First-principles data

formula	symmetry	functional	result
orthorhombic Zr₃Hf₃Si₃P₂Se	Cmcm	DFT-r2SCAN	density 7.89 g/cm³; energy above competing phases 65 meV/atom; cohesive energy 6.10 eV/atom; states at Fermi level 0.41 per eV per atom
tetragonal AlGa₅Ta₂	P4̄m2	r2SCAN+rVV10	density 9.94 g/cm³; energy above competing phases -1 meV/atom; cohesive energy 4.71 eV/atom; states at Fermi level 0.15 per eV per atom
hexagonal CoRb₂Si₃O₉	P6₃/m	DFT-r2SCAN	density 3.93 g/cm³; cohesive energy 5.45 eV/atom
TlTaS2	P63/mmc	r2SCAN+rVV10	density 9.03 g/cm³; energy above competing phases 13 meV/atom; cohesive energy 5.23 eV/atom; states at Fermi level 0.44 per eV per atom